Simulation summary

When MoSn3S7Te in P3m1, No. 156 is calculated with PBEsol+DMFT, the largest lasting moment of a d shell in the paramagnet is 1.013 μB, the largest instantaneous moment of a d shell is 2.090 μB and the mass enhancement of the quasiparticles is 1.569.
When MnFe2Si3 in Cmmm, No. 65 is calculated with PBEsol+DMFT, the largest lasting moment of a d shell in the paramagnet is 1.385 μB and the largest instantaneous moment of a d shell is 2.245 μB.